Calculated properties

SnPu3Na3Se8 (R-3m)
functional: r²SCAN+rVV10
density of states at the Fermi level with spin-orbit coupling: 0.54 per eV per atom

Al4Zr2HfC6 (R-3m)
functional: r²SCAN
density of states at the Fermi level with spin-orbit coupling: 0.14 per eV per atom
cohesive energy per atom with spin-orbit coupling (SOC): 6.54 eV atom⁻¹

Fe4CaSb12 skutterudite
functional: r²SCAN
density of states at the Fermi level with spin-orbit coupling: 0.26 per eV per atom

Sn2Pd5 (Cccm)
functional: r²SCAN
density of states at the Fermi level with spin-orbit coupling: 0.37 per eV per atom

La2Ir3GaGe4 (P-4m2)
functional: r²SCAN
density of states at the Fermi level with spin-orbit coupling: 0.59 per eV per atom

AuPd14Sb (Amm2)
functional: r²SCAN
density of states at the Fermi level with spin-orbit coupling: 1.23 per eV per atom

InGa14Sn (Amm2)
functional: r²SCAN
density of states at the Fermi level with spin-orbit coupling: 0.36 per eV per atom

Sn3GeSe4 (P2/c)
functional: r²SCAN+rVV10
density of states at the Fermi level with spin-orbit coupling: 0.005 per eV per atom